Within r2SCAN meta-GGA, an O atom (bonded to 2 In and 1 Ga; to 3 In and 1 Ga without the defect; 1.82 Å from the defect) at interstitial H (charge +1; as a hydroxyl; nearest metals Zn at 2.4 Å, Ga at 2.4 Å, In at 2.4 Å, Zn at 2.6 Å and In at 2.7 Å) in amorphous 2:1:3 indium-gallium-zinc oxide (remark: not checked against measurements; a learned potential made the glass; includes a lasting rearrangement of the glass; without the cell's charged background, about 0.2 eV higher per unit of positive charge; with the core hole its sign may differ) is found to have an initial-state O 1s core-level shift (CLS) from the mean O binding energy in the defect-free film of -0.22 eV and an initial-state O 1s core-level binding energy shift relative to the same atom in the defect-free structure of -0.37 eV.
Within DLPNO-CCSD(T)/CBS//B3LYP-D4 plus ωB97M-V/SMD solvation with no outer waters, the complexation reaction [Ag(NO3)(H2O)3] + NO3⁻ → [Ag(NO3)2(H2O)2]⁻ + H2O in water (ligand, in any protonation state: nitrate) (remark: the same calculation in ωB97M-V/SMD missed its lab check; the method's mean absolute error on like measurements is 9.5 log units) is found to have a log₁₀ K_bind (25 °C) of -0.7.
Within r2SCAN meta-GGA, an In atom (with a share of the trapped electrons; neighbours O at 2.22, 2.23 and 2.26 Å; nearest metal Zn at 2.87 Å; 4.03 Å from the defect) at an O vacancy holding one H (charge -1; as H on metal; the missing O was bonded to 4 Zn; nearest metals Zn at 1.7 Å, Zn at 1.8 Å, Zn at 2.3 Å, Zn at 3.2 Å and Zn at 3.4 Å) in amorphous indium zinc oxide with an atomic In:Zn ratio of 1:2 (remark: not checked against measurements; a learned potential made the glass; it may ionize in a larger cell; metals trap two of the electrons, and in HSE06 such forms are almost never as stable as charge +1; includes a lasting rearrangement of the glass; without the cell's charged background, about 0.2 eV higher per unit of positive charge; with the core hole its sign may differ) is found to have an initial-state In 1s core-level shift (CLS) from the mean In binding energy in the defect-free film of 0.40 eV and an initial-state In 1s core-level binding energy shift relative to the same atom in the defect-free structure of 0.43 eV.
one Ti atom on free-standing monolayer h-BN with a single B vacancy, at 6% biaxial tension was studied in HSE06+rVV10 on r2SCAN+rVV10 geometries (remark: the same calculation in r2SCAN+rVV10 missed its lab check), where its most favourable site energy, adatom on the perfect sheet taken as zero equals -11.09 eV and its ETS for penetration vs. adatom on the pristine sheet equals -10.93 eV.
Within LAK ΔSCF on r2SCAN geometries, a Ti atom (bonded to 1 O at 1.97 Å and 5 N at 2.05 to 2.21 Å; bonded to the added O; in the electrode's outer plane) at interstitial O (1.9 Å into the amorphous Al2O3 from the electrode's outer plane) in a stack of TiN(001)/a-Al2O3/TiN(001) MIM structure (remark: atoms' shifts narrowly missed their lab check; one small model of the interface; the stack has a lower, rebuilt form; includes a wider rearrangement of the stack) is found to have a Ti 2p core-level shift relative to the same atom in the defect-free structure of 0.31 eV.
Within HSE06-D3(BJ)//r2SCAN+rVV10, the reaction Zr(CF3COO)4* → Zr vacancy + Zr(CF3COO)4(g) at a top Zr atom (originally bonded to 6 F; already out on the surface, 6.4 Å from its lattice site) on surface-fluorinated monoclinic ZrO2(-111) (F coverage: 18.0 atoms/nm²) (on a reconstructed surface, cell area 1.33 nm²) (remark: not checked against measurements; crowded by its periodic images; includes a rearrangement of the surface; the surface has many rebuilt forms, and lower ones may exist; the surface is metastable, as it has a lower form) is found to have an E_des of the etch product of 4.70 eV.
Within LAK + Landauer transport, Ta at the Σ7 (321)[-111] symmetric tilt grain boundary in fcc Ir (substituting for Ir, 1.21 solute atoms per nm²) (remark: the same calculation in r2SCAN missed its lab check on pure metals' clean boundaries; may not be converged) is found to have a solute-induced increase in specific grain boundary resistance of 0.034 fΩ m², a RA product of 0.850 fΩ m², an average electron reflection coefficient of 62.6 % and a Landauer conductance per unit area of 0.7365 ×10¹⁵ S/m².
An additional atom of platinum in tantalum boride TaB2 (P6/mmm) (kick-out configuration on an B site) was studied in r2SCAN meta-GGA, where its local magnetic moment on Pt equals 0 μ_B, its defect relaxation volume equals 26.8 Å³ and its shortest platinum-boron distance equals 2.01 angstrom.
The removal of one surface atom as GaCl3(g) on rearranged configuration of a-InGaZnO4 with surface OH after HCl adsorption at 5.2 molecules/nm² (surface unit cell of 1.16 nm²) was studied in rev-vdW-DF2//r2SCAN+rVV10 (remark: not checked against measurements; a rebuilt layer, which a real surface needn't reach; an upper bound; one patch of a glass that a learned potential made), where its minimum removal energy over the sites sampled, any ligands coming from the surface equals 3.87 eV.
the aqueous oxidation of the Si-H bond of SiH-H on an edge of a ten-atom cage cut from silicon and capped with H, as on a (100) face (a cluster model of silicon) by peracetic acid with HF (3 further explicit waters, etchant at 1 mol/L, its parts already together, one-step oxidation) was studied in LC-ωPBE-D3(BJ)/SMD//B3LYP-D4 (remark: this method missed its lab check), where its G(reactant complex) − G(separated reactants) at 25 °C equals 18.9 kJ/mol, its G(TS) − G(separated reactants) at 25 °C for the step that forms Si–O and H–O, breaks Si–H and O–O and transfers 4 H equals 150.2 kJ/mol and its relative Gibbs energy of the post-reaction complex (25 °C, separated reactants as zero) equals -398.3 kJ/mol.
Within HSE06 ΔSCF on r2SCAN+rVV10 geometries, a Cl atom (bonded to Zn of the surface; accepting 2 H bonds from O) of reacted MoO2Cl2 (split into ClHMoO3 (with OH from the slab, with no bond to the surface) and Cl (on Zn)) on hydroxylated wurtzite ZnO(10-10) slab with surface densities of 3.0 terminal OH, 3.0 bridging OH and 3.0 H2O per nm² (coverage 0.75 × 10¹⁴ cm⁻²) (remark: not checked against measurements; other products may be lower) is found to have a Cl 2p3/2 XPS chemical shift referenced to the Cl atom bonded to Mo in the free MoO2Cl2 molecule of -3.18 eV.
Randomly distributed substitutional Ti on Ni sites in nickel silicide NiSi (Pnma) (24% of Ni sites, equivalent to 12.0 per 100 total lattice sites) was studied in r2SCAN on PBEsol geometries (remark: the lattice partly rebuilt itself on relaxing; a cell changed shape, which a film might not allow), where its rough proportion of the projected density of states (PDOS) at the Fermi energy due to nickel equals 52 %, its rough proportion of the projected density of states (PDOS) at the Fermi energy due to silicon equals 14 % and its rough proportion of the projected density of states (PDOS) at the Fermi energy due to titanium equals 34 %.
Within binary-encounter-Bethe (BEB) theory on Hartree-Fock orbitals with an ωB97M-V threshold, gaseous ClF5 (name: chlorine pentafluoride) (remark: this method missed its lab check) is found to have a maximum total ionisation cross section by electron impact of 7.20 Å².
An Y–F defect pair (Y_Ca–F_i) in α-CaF2 (minimum-energy configuration at every charge state) was studied in DD-r2SCAN (remark: not checked against measurements), where its Ω_rel for q = +1 with EF at the valence-band maximum equals 6.1 Å³ and its relaxation volume in charge state +1 with the Fermi level at the conduction band minimum equals 17.5 Å³.
Within rev-vdW-DF2, the dissociation of adsorbed RuH2 into adsorbed RuH and H on the Al/Ru-terminated RuAl(110) surface (remark: this method missed its lab check) is found to have an activation barrier relative to the adsorbed reactant of 0.28 eV.
Within rev-vdW-DF2, an ordered monolayer of the carboxylic acid C5H10O2 (R-COOH → RCOO* + ½ H2, R = butyl) on uncoated NiAl(110) substrate (surface density 3.46 molecules per nm², 2 in each cell) (remark: this kind of calculation missed its lab check; such changes were mostly too negative) is found to have a WF shift vs. uncoated substrate of -1.54 eV.
the reaction Ru(PhEt)(chd)* → Ru(PhEt)* + chd* on Ru(0001) precovered with 3.8 NH per nm² (1.59 nm² cell, PhEt: ethylbenzene, chd: 1,3-cyclohexadiene) was studied in RPBE//rev-vdW-DF2 (remark: the path may rise further; only an estimate, as no saddle converged), where its transition-state energy referenced to the vapour-phase reactant equals 2.73 eV.
A Zn atom (bonded to 4 O at 1.88 to 2.12 Å) in amorphous indium zinc oxide with an atomic In:Zn ratio of 1:5 (defect-free, melt-quenched sample 6) was studied in r2SCAN with semicore states (remark: such values missed their lab check; a learned potential made the glass), where its zinc-67 quadrupolar coupling C_Q equals -27.3 MHz.
Ir in an interstitial position (Ir_i) in α-Al2O3 (R-3c) (minimum-energy configuration at every charge state) was studied in HSE06 hybrid DFT (remark: the same atoms are lower as another defect; not checked against measurements), where its (2+/3+) thermodynamic transition level above the valence band edge equals 4.24 eV, its rate of change with pressure of ET − EV for the (+3/+2) level equals -5 meV/GPa and its d[EC − ε(+3/+2)]/dP equals 56 meV/GPa.
A suspended 0.59 nm diameter [100]-oriented nanowire of intermetallic OsAl (Pm-3m) (6 atoms per unit cell, composition Al3Os3) was studied in RPBE on rescaled r2SCAN geometries (remark: its moments gain little, and may vanish with more k-points), where its highest atom-resolved magnetic moment equals 0.58 μ_B, its min. on-site moment μ_min (negative if antiparallel to μ_max) equals 0.00 μ_B and its signed sum of atomic magnetic moments in the 6-atom cell equals 1.18 μ_B.
B-doped ZnO (P63mc, 1.39% of Zn sites substituted, 5.9×10²⁰ cm⁻³) (periodic charge-neutral doping, pristine r2SCAN lattice constants, SOC not included) was studied in TASK on r2SCAN geometries (remark: not checked against measurements), where its energy shift upon doping of the lowest component of the split valence band maximum equals -0.301 eV, its spectral weight of the lowest VBM-derived level equals 12 %, its energy of the second-lowest VBM-derived level in the doped crystal relative to the undoped VBM equals 0.010 eV and its VBM spectral weight (second split component from the bottom) equals 80 %.
Within r2SCAN meta-GGA, Sn on Al's site in rhombohedral LaAlO3 (R-3c) (charge -1) (remark: such values missed their lab check) is found to have an O 1s ΔBE (initial state, defective minus perfect crystal, 2-atom average at 2.1 Å from the defect center) of -0.03 eV, an initial-state ΔEB(O 1s) w.r.t. perfect crystal (avg. of 2 atoms at r = 2.2 Å from defect center, lower-valued of 2 site types at this r) of -0.70 eV, a mean O 1s BE shift vs. defect-free bulk in the initial-state approximation (2 atoms 2.2 Å from the defect centre, higher-valued of 2 groups at this distance) of -0.28 eV and an O 1s ΔBE (initial state, defective minus perfect crystal, 2-atom average at 4.5 Å from the defect center) of -0.45 eV.
Within r2SCAN on HSE06 geometries, an Al–Ti defect pair (AlHf–TiHf) in monoclinic HfO2 (charge 0, spin 1/2, about C1 symmetry, nucleus: O with 1 Al at 2.10 Å, 1 Ti at 2.24 Å and 1 Hf at 2.26 Å, with the most spin) (remark: a lower, rearranged state exists) is found to have a nuclear quadrupole coupling constant of ¹⁷O of -12.8 MHz and a site spin magnetisation (Voronoi-cell integration) of 0.810 electrons.
Within r2SCAN meta-GGA, an H atom (neighbours Zn at 1.69 Å (which has 3 O), Zn at 1.81 Å (3 O), Zn at 1.84 Å (3 O); nearest O at 2.67 and 2.75 Å) at an O vacancy holding one H (charge +1; as H on metal; the missing O was bonded to 1 In and 3 Zn; nearest metals Zn at 1.8 Å, Zn at 1.8 Å, Zn at 2.0 Å, In at 2.4 Å and Ga at 3.6 Å) in amorphous 1:1:4 indium-gallium-zinc oxide (remark: such values missed their lab check, which had only other elements; a learned potential made the glass; the sign means little, as η is near 1) is found to have a quadrupolar coupling C_Q(²H) of 0.043 MHz and an electric field gradient asymmetry parameter of 0.99.
Within r2SCAN meta-GGA, B in an interstitial position (B_i) in molybdenum phosphide MoP (P-6m2) (minimum-energy position, 3 P and 6 Mo around B, α-B (rhombohedral) as the reservoir) (remark: not checked against measurements) is found to have an E_sol (no ZPE) of 2.47 eV.
Within optB86b-vdW, a parallel bilayer of GaSe-type AlTe sliding from AbbA BccB to AbbA CaaC stacking (sites lettered from the bottom, anions in capitals) (remark: not checked against measurements) is found to have a cell parameter a (kept at the isolated-layer value) of 4.080 angstrom, a change in the electrostatic potential step (top vacuum minus bottom vacuum) of 50.9 mV, a 2D switchable OOP polarization (half the absolute change in dipole moment per area) of 0.225 pC/m, a monolayer (1L) 2D stiffness C11 of 60.4 N/m and a monolayer (1L) 2D stiffness C12 of 14.3 N/m.
Within r2SCAN+rVV10, the nonpolar Pbcn phase of Hf0.5Zr0.5O2 with 6.25% cation-site Al and 3.12% anion-site F substitution (σ = 0, single SQS configuration, Hf15Zr15Al2O62F2) (remark: not checked against measurements) is found to have an energy above the polar orthorhombic phase (Pca2_1) of 56.6 meV per formula unit.
Within LC-ωPBE-D3(BJ)/SMD//B3LYP-D4 with no outer waters and a literature proton hydration energy, the acid–base equilibrium [Zn(C2H3N3)2(H2O)4]²⁺ ⇌ H⁺ + [Zn(C2H2N3)(C2H3N3)(H2O)4]⁺ in aqueous medium (ligand, in any protonation state: 1,2,4-triazole) (remark: the same calculation in ωB97M-V/SMD missed its lab check; the method's mean absolute error on like measurements is 4.1 log units) is found to have an acid dissociation constant (pKa) at 25 °C of 7.8.
The reaction O-SiHCl2* + NH3 → O-SiCl2(NH2)* + H2 (co-reactant's ligand exchange; following O-H* + SiHCl3 → O-SiHCl2* + HCl; the grafted Si is bonded to one O of the surface) on hydroxylated α-cristobalite SiO2(101) (single silanols, 4.9 OH/nm²) (1.63 nm² surface cell) was studied in r2SCAN+rVV10, where its vacuum-referenced highest occupied level of the unreacted slab equals -8.08 eV, its vacuum-referenced LUMO level of the slab prior to the reaction equals -1.37 eV and its change in the slab's outward dipole per supercell on going from the initial surface to the saddle point equals 0.14 e Å.
interstitial O near the SiO2/Si0.5Ge0.5(001) interface, with the Si0.5Ge0.5 strained to Si (Si0.5Ge0.5, 1.7 Å from interface 1, bonding to Si: 2 at charge 0, 3 at charge -2) was studied in HSE06 hybrid DFT (remark: one site in one model; its depth differs with its charge; this method missed its lab check), where its U_eff (q = -1) equals -3.84 eV.
F on O's site next to Sc on Zr's site in monoclinic ZrO2 (P21/c) (in its lowest form at each charge) was studied in DD-r2SCAN (remark: not checked against measurements), where its relaxation volume in charge state 0 equals -0.2 Å³, its slope of the defect formation energy versus biaxial strain in the (001) plane (tensile positive) for charge state 0 equals 18 meV/% and its ∂E_form/∂ε for [100] uniaxial loading with free lateral relaxation, tensile strain positive, charge 0 equals -8 meV/%.
wurtzite-structure GaN containing 16.7 at.% magnesium and 16.7 at.% titanium relative to total cations ((0001) film, +2% biaxial strain, one Ga32Mg8Ti8N48 SQS, lowest-barrier unconstrained switching path found, 48 f.u.) was studied in DFT-LDA (remark: not checked against measurements), where its barrier height for polarization switching equals 75.7 meV per formula unit.